DFT-r2SCAN run on TaNb2C2 (R-3m) finished: electrons per atom (filled shells, Ta 5d) = 3.7, electrons per atom (filled shells, Nb 4d) = 4.0, band centre from the Fermi level (filled shells, Nb 4d) = -3.08 eV, electrons per atom (filled shells, C 2p) = 3.3, band centre from the Fermi level (filled shells, C 2p) = -4.90 eV
DFT-r2SCAN run on Pd6Ga2Al (P42/mnm) finished: electrons per atom (filled shells, Al 3p) = 1.9, band centre from the Fermi level (filled shells, Al 3p) = -4.88 eV
r²SCAN+rVV10 run on C22H24N4O10 (P-1) finished: electrons per atom (filled shells, C 2p) = 2.6, band centre from the valence band top (filled shells, C 2p) = -5.25 eV, electrons per atom (filled shells, H 1s) = 0.6, band centre from the valence band top (filled shells, H 1s) = -5.60 eV, electrons per atom (filled shells, O 2p) = 4.7, band centre from the valence band top (filled shells, O 2p) = -3.88 eV
r²SCAN+rVV10 run on Ag3Sn2GeTe6 (C2/m) finished: electrons per atom (filled shells, Ag 4d) = 9.9, band centre from the Fermi level (filled shells, Ag 4d) = -4.30 eV, electrons per atom (filled shells, Sn 5s) = 1.6, band centre from the Fermi level (filled shells, Sn 5s) = -6.80 eV, electrons per atom (filled shells, Sn 5p) = 2.1, electrons per atom (filled shells, Ge 4s) = 1.8
DFT-r2SCAN run on CsTc(SO4)2 (P-3) finished: electrons per atom (filled shells, Cs 5p) = 6.0, band centre from the valence band top (filled shells, Cs 5p) = -8.39 eV, electrons per atom (filled shells, Tc 4d) = 5.0, band centre from the valence band top (filled shells, Tc 4d) = -2.69 eV, electrons per atom (filled shells, S 3p) = 1.2, band centre from the valence band top (filled shells, S 3p) = -9.13 eV
DFT-r2SCAN run on La2CdIn (Fm-3m) finished: electrons per atom (filled shells, La 5d) = 2.3, band centre from the Fermi level (filled shells, La 5d) = -1.58 eV, electrons per atom (filled shells, La 4f) = 0.1, band centre from the Fermi level (filled shells, La 4f) = -0.92 eV, electrons per atom (filled shells, Cd 4d) = 9.9, band centre from the Fermi level (filled shells, Cd 4d) = -9.03 eV
r²SCAN+rVV10 run on Cs8Sb2Te (Immm) finished: electrons per atom (filled shells, Te 5s) = 1.9, band centre from the valence band top (filled shells, Te 5s) = -10.42 eV, electrons per atom (filled shells, Te 5p) = 5.3, band centre from the valence band top (filled shells, Te 5p) = -1.94 eV
DFT-r2SCAN run on NaTa(AsO4)2 (C2/m) finished: electrons per atom (filled shells, Ta 5d) = 2.3, band centre from the valence band top (filled shells, Ta 5d) = -4.81 eV, electrons per atom (filled shells, As 4s) = 0.5, band centre from the valence band top (filled shells, As 4s) = -9.06 eV, electrons per atom (filled shells, As 4p) = 1.2, band centre from the valence band top (filled shells, As 4p) = -5.12 eV
DFT-r2SCAN run on Mg4Rh3Ag (R-3m) finished: electrons per atom (filled shells, Rh 4d) = 8.9, band centre from the Fermi level (filled shells, Rh 4d) = -1.76 eV, electrons per atom (filled shells, Ag 4d) = 9.9, band centre from the Fermi level (filled shells, Ag 4d) = -5.39 eV
r²SCAN+rVV10 run on KAu3SeS (P3m1) finished: electrons per atom (filled shells, K 3p) = 6.0, band centre from the valence band top (filled shells, K 3p) = -14.48 eV, electrons per atom (filled shells, Au 5d) = 9.6, band centre from the valence band top (filled shells, Au 5d) = -3.85 eV, electrons per atom (filled shells, Se 4p) = 4.7, band centre from the valence band top (filled shells, Se 4p) = -3.47 eV
DFT-r2SCAN run on MgZn2Ga7 (Cmmm) finished: electrons per atom (filled shells, Zn 3d) = 9.9, band centre from the Fermi level (filled shells, Zn 3d) = -7.69 eV, electrons per atom (filled shells, Ga 4s) = 1.3, band centre from the Fermi level (filled shells, Ga 4s) = -5.97 eV, electrons per atom (filled shells, Ga 4p) = 2.2, band centre from the Fermi level (filled shells, Ga 4p) = -3.69 eV
DFT-r2SCAN run on La6IrGa2 (Amm2) finished: electrons per atom (filled shells, La 5d) = 2.2, band centre from the Fermi level (filled shells, La 5d) = -1.44 eV, electrons per atom (filled shells, La 4f) = 0.1, band centre from the Fermi level (filled shells, La 4f) = -1.16 eV, electrons per atom (filled shells, Ir 5d) = 7.9, band centre from the Fermi level (filled shells, Ir 5d) = -2.62 eV
DFT-r2SCAN run on PuAgCd (P-6m2) finished: electrons per atom (filled shells, Cd 4d) = 9.9, band centre from the Fermi level (filled shells, Cd 4d) = -9.15 eV
DFT-r2SCAN run on Ti4InAlC2 (P-6m2) finished: electrons per atom (filled shells, Al 3p) = 2.3, band centre from the Fermi level (filled shells, Al 3p) = -2.43 eV, electrons per atom (filled shells, C 2p) = 3.4, band centre from the Fermi level (filled shells, C 2p) = -3.45 eV
DFT-r2SCAN run on NiCu5Zn (Cm) finished: electrons per atom (filled shells, Ni 3d) = 9.0, band centre from the Fermi level (filled shells, Ni 3d) = -1.42 eV, electrons per atom (filled shells, Cu 3d) = 9.8, band centre from the Fermi level (filled shells, Cu 3d) = -3.15 eV, electrons per atom (filled shells, Zn 3d) = 10, band centre from the Fermi level (filled shells, Zn 3d) = -7.71 eV
DFT-r2SCAN run on La2Cu4Ga3Al (P-4m2) finished: electrons per atom (filled shells, La 5d) = 2.2, band centre from the Fermi level (filled shells, La 5d) = -2.26 eV, electrons per atom (filled shells, La 4f) = 0.2, band centre from the Fermi level (filled shells, La 4f) = -1.70 eV, electrons per atom (filled shells, Cu 3d) = 9.7, band centre from the Fermi level (filled shells, Cu 3d) = -3.23 eV
DFT-r2SCAN run on Ti6GaSb2 (P-62m) finished: electrons per atom (filled shells, Ti 3d) = 3.0, band centre from the Fermi level (filled shells, Ti 3d) = -1.37 eV, electrons per atom (filled shells, Ga 4s) = 1.2, band centre from the Fermi level (filled shells, Ga 4s) = -6.99 eV, electrons per atom (filled shells, Ga 4p) = 2.8, band centre from the Fermi level (filled shells, Ga 4p) = -2.32 eV
DFT-r2SCAN run on ScIrPt2 (P4/mmm) finished: electrons per atom (filled shells, Sc 3d) = 1.9, band centre from the Fermi level (filled shells, Sc 3d) = -2.96 eV, electrons per atom (filled shells, Ir 5d) = 8.0, band centre from the Fermi level (filled shells, Ir 5d) = -2.61 eV, electrons per atom (filled shells, Pt 5d) = 8.9, band centre from the Fermi level (filled shells, Pt 5d) = -3.73 eV
DFT-r2SCAN run on Y3InO (C2/c) finished: electrons per atom (filled shells, O 2p) = 4.9, band centre from the Fermi level (filled shells, O 2p) = -6.04 eV
DFT-r2SCAN run on L12 NbZn3 finished: electrons per atom (filled shells, Nb 4d) = 5.3, band centre from the Fermi level (filled shells, Nb 4d) = -1.66 eV, electrons per atom (filled shells, Zn 3d) = 9.9, band centre from the Fermi level (filled shells, Zn 3d) = -7.09 eV
DFT-r2SCAN run on Pd5Pt2Au2 (P-1) finished: electrons per atom (filled shells, Pd 4d) = 9.3, band centre from the Fermi level (filled shells, Pd 4d) = -2.44 eV, electrons per atom (filled shells, Pt 5d) = 9.0, band centre from the Fermi level (filled shells, Pt 5d) = -2.77 eV, electrons per atom (filled shells, Au 5d) = 9.7, band centre from the Fermi level (filled shells, Au 5d) = -4.13 eV
DFT-r2SCAN run on YbRu4B4 (I41/acd) finished: electrons per atom (filled shells, B 2p) = 2.4, band centre from the Fermi level (filled shells, B 2p) = -4.31 eV
r²SCAN+rVV10 run on Ac3NCl6 (P-1) finished: electrons per atom (filled shells, Cl 3p) = 5.3, band centre from the valence band top (filled shells, Cl 3p) = -2.77 eV
DFT-r2SCAN run on BaMnRhAs2 (I-4m2) finished: electrons per atom (filled shells, Ba 5p) = 6.0, band centre from the Fermi level (filled shells, Ba 5p) = -13.94 eV, electrons per atom (filled shells, Mn 3d) = 5.6, band centre from the Fermi level (filled shells, Mn 3d) = -3.01 eV, electrons per atom (filled shells, Rh 4d) = 8.4, band centre from the Fermi level (filled shells, Rh 4d) = -2.81 eV
r²SCAN+rVV10 run on C10H14CrN2NaO8 (C2/c) finished: electrons per atom (filled shells, N 2p) = 3.3, band centre from the valence band top (filled shells, N 2p) = -5.33 eV, electrons per atom (filled shells, H 1s) = 0.7, band centre from the valence band top (filled shells, H 1s) = -5.72 eV
DFT-r2SCAN run on MnPaSeS2 (P21/m) finished: electrons per atom (filled shells, Mn 3d) = 5.3, band centre from the valence band top (filled shells, Mn 3d) = -3.71 eV, electrons per atom (filled shells, Pa 6d) = 2.5, electrons per atom (filled shells, Pa 5f) = 1.7, band centre from the valence band top (filled shells, Pa 5f) = -1.60 eV, electrons per atom (filled shells, Se 4p) = 4.6
r²SCAN+rVV10 run on C10H10BrF6N2P (P21/c) finished: electrons per atom (filled shells, N 2p) = 3.3, band centre from the valence band top (filled shells, N 2p) = -4.51 eV, electrons per atom (filled shells, Br 4p) = 4.8, band centre from the valence band top (filled shells, Br 4p) = -1.31 eV, electrons per atom (filled shells, F 2p) = 5.6, band centre from the valence band top (filled shells, F 2p) = -4.01 eV
DFT-r2SCAN run on Sc2Ir2GaAl3 (Cm) finished: electrons per atom (filled shells, Ga 4p) = 2.4, band centre from the Fermi level (filled shells, Ga 4p) = -3.30 eV, electrons per atom (filled shells, Al 3p) = 2.3, band centre from the Fermi level (filled shells, Al 3p) = -3.36 eV
DFT-r2SCAN run on Zr6As2N (C2/m) finished: electrons per atom (filled shells, Zr 4d) = 3.0, band centre from the Fermi level (filled shells, Zr 4d) = -1.99 eV, electrons per atom (filled shells, As 4s) = 1.5, band centre from the Fermi level (filled shells, As 4s) = -11.88 eV, electrons per atom (filled shells, As 4p) = 3.7, band centre from the Fermi level (filled shells, As 4p) = -4.02 eV
r²SCAN+rVV10 run on La2MgCoSb (P4/mmm) finished: electrons per atom (filled shells, Sb 5s) = 1.6, band centre from the Fermi level (filled shells, Sb 5s) = -8.93 eV, electrons per atom (filled shells, Sb 5p) = 4.0, band centre from the Fermi level (filled shells, Sb 5p) = -2.12 eV
DFT-r2SCAN run on Pa2O4Te (R-3m) finished: electrons per atom (filled shells, Pa 6d) = 1.7, band centre from the valence band top (filled shells, Pa 6d) = -6.06 eV, electrons per atom (filled shells, Pa 5f) = 1.5, band centre from the valence band top (filled shells, Pa 5f) = -4.36 eV, electrons per atom (filled shells, O 2p) = 4.6, band centre from the valence band top (filled shells, O 2p) = -5.37 eV
r²SCAN+U+rVV10 run on CsLiCoI4 (P21/m) finished: electrons per atom (filled shells, Cs 5p) = 6.0, band centre from the valence band top (filled shells, Cs 5p) = -7.96 eV, electrons per atom (filled shells, Co 3d) = 7.3, band centre from the valence band top (filled shells, Co 3d) = -4.07 eV, electrons per atom (filled shells, I 5p) = 5.6, band centre from the valence band top (filled shells, I 5p) = -1.77 eV